bare Co(0001), reaction MoO2Cl2 → MoOCl2* + O* at a full inhibitor layer of acetylacetone (enol) (bound by Hacac → C5H7O2* + ½ H2; 2.7 per nm²), 1.47 nm² cell, gas at 10 Pa; transition-state theory on optB88-vdW//r2SCAN+rVV10 (remark: not checked against measurements; from a constrained structure, not a true saddle; the adsorbed precursor is ionized, so this holds only at about one per cell; the inhibitors move aside, over an unknown barrier; the product can fall back, so it assumes a further step that takes 1 s; the top may be a constrained point on the way into the layer; with estimated vibrations); lg(r_net / s⁻¹) per site, competing pathways excluded, T = 250 °C: -5.8; lg(r_net / s⁻¹) per site, competing pathways excluded, T = 400 °C: -7.5; lg(r_net / s⁻¹) per site, competing pathways excluded, T = 550 °C: -8.5
α-quartz silicon dioxide, gallium substitutional on silicon, in its lowest form at each charge; HSE06 (remark: not checked against measurements); relaxation volume in charge state 0: 10.0 Å^3
non-crystalline InGaZnO4 carrying 6.9 OH per nm² of surface, C atom (in C6H15O3Si; bonded to 3 H and C; one of 3 alike) of the adsorbed product of the step O-H* + Si(OEt)4 → O-Si(OEt)3* + EtOH, coverage 0.86 per nm²; r2SCAN+rVV10 (remark: one small patch, and a learned potential made the glass; the surface is metastable, as it has a lower form; the product may have lower forms); length of the C–H bond: 1.09 angstrom; internuclear distance of the carbon-carbon bond: 1.51 angstrom; height above the topmost non-hydrogen atom of the adsorbate-free surface: 2.7 angstrom
(NH2 + H)/Si(100)-(2×1) with one pair on every dimer and all pairs oriented alike along the row, band of the rock of CH3 bonded to Si (the 3rd highest in wavenumber of 3 such; 2 modes per cell) at the reacting site after the step N-H* + SiMe3(NMe2) → N-SiMe3* + HNMe2, 1.2 nm² cell; rev-vdW-DF2 (remark: the product may have lower forms); intensity-weighted centroid of the harmonic frequencies: 653 cm^-1